IrAl3 (P63/mmc): theory against experiment

Lattice constant c. Calculations give 7.793 Å with DFT (PBE), 7.736 Å with DFT (PBEsol) and 7.745 Å with DFT (r2SCAN). Experiment gives 7.756 Å (Na3As type).